Computed values

H-passivated Si₀.₅Ge₀.₅(001)-2×1, except at the reaction site, pseudomorphic to Si with −2.0% in-plane strain, reaction SiH2Cl2(g) → SiH2Cl* + Cl* (dissociative adsorption) at the two atoms of one dimer (bare Ge and bare Ge), 2.36 nm² cell
functional: HSE06-D3(BJ)//r2SCAN+rVV10 with a ωB97M-V cluster correction
remark: not checked against measurements; one random arrangement of the alloy
E_ads of the unreacted molecule (negative = bound): -0.58 eV
energy of reaction, from isolated reactants to product: -1.68 eV

α-cristobalite SiO2(101) with 4.9 single silanols per nm², reaction O-SiMe3* + Si2Cl6 → O-Si(SiCl3)Cl2* + SiMe3Cl (inhibitor's displacement; following O-H* + SiMe3(NMe2) → O-SiMe3* + HNMe2; the grafted Si is bonded to one O of the surface; SiCl3 = trichlorosilyl), 1.63 nm² cell
functional: HSE06-D3(BJ)//r2SCAN+rVV10
remark: not checked against measurements
E_ads of the unreacted molecule (negative = bound): -0.76 eV
E(separated products) − E(separated reactants): -0.39 eV
reaction energy ΔE, separated reactants → adsorbed products (before desorption): -0.96 eV
desorption energy E_des (gaseous product): 0.57 eV

β-Si₃N₄(0001) with 6.0 × 10¹⁴ NH₂/cm² and 6.0 × 10¹⁴ NH/cm², etch step (*N)ZrF3 + HF(g) → *NH + ZrF4(g) (HF breaking the last Zr-N back bond; once the site has reacted with 2 HF; Zr in place of the reacting Si atom; the site also has a dative bond to *NH2), 1.50 nm² cell
functional: r2SCAN+rVV10
remark: not checked against measurements; a lower adsorbed state, with the proton already passed, may exist
adsorption energy ΔE_ads of the unreacted species (more negative = more strongly bound): -0.79 eV

Si(100)-(2×1):F with one F on each dimer atom, etch step (*Si)2(*SiF)GeF + HF(g) → (*Si)2GeF2 + *SiHF (HF breaking the Ge-Si dimer bond; Ge in place of the reacting Si atom), 1.18 nm² cell
functional: HSE06-D3(BJ)//r2SCAN+rVV10
remark: not checked against measurements
adsorption energy E_ads prior to reaction, with negative values for exothermic adsorption: -0.35 eV
reaction energy referenced to the separated reactants: -0.54 eV

otherwise H-terminated 4H-SiC(000-1) with bilayer steps, reaction N2(g) → N2* (addition to dangling bonds; one N atom bonds to each site) at two neighbouring atoms of a step's edge (bare Si and bare Si), 2.62 nm² cell
functional: HSE06-D3(BJ)//r2SCAN+rVV10
remark: not checked against measurements; a structure isn't fully relaxed; its electronic state is in doubt
E_ads of the unreacted molecule (negative = bound): -0.15 eV
energy of reaction, from isolated reactants to product: -0.62 eV

Ge(100)-(2×1), with one H on each dimer atom, etch step (*Ge)2(*GeH)GeF + HF(g) → (*Ge)2GeF2 + *GeH2 (HF breaking the Ge-Ge dimer bond), 1.28 nm² cell
functional: RPBE//r2SCAN+rVV10
remark: not checked against measurements
adsorption energy ΔE_ads of the unreacted species (more negative = more strongly bound): -0.19 eV
ΔE_rxn from isolated reactants to product: -0.16 eV

hydroxylated monoclinic ZrO2(001), with 7.5 bridging OH per nm², etch step *Zr + *OH + HCl(g) → *Zr-Cl + H2O(g) (HCl turning OH into H2O), 1.07 nm² cell
functional: rev-vdW-DF2//r2SCAN+rVV10
remark: not checked against measurements
adsorption energy ΔE_ads of the unreacted species (more negative = more strongly bound): -0.36 eV
net energy change from isolated reactants to isolated products: 0.17 eV
ΔE on going from isolated reactants to isolated products at the preferred site among those tested: 0.02 eV
energy of the adsorbed products relative to the separated reactants: -0.84 eV

fluorinated β-Ga₂O₃ (010) surface with an F coverage of 11.6 nm⁻², ligand transfer F* + AlCl(CH3)2 → Cl* + AlF(CH3)2, which hands Cl to a top Ga atom (originally bonded to 3 F and 2 O; already with 2 Cl in place of as many F), 1.37 nm² cell
functional: ωB97M-V//r2SCAN+rVV10
remark: not checked against measurements; the surface is metastable, as it has a lower form
adsorption energy E_ads prior to reaction, with negative values for exothermic adsorption: -2.16 eV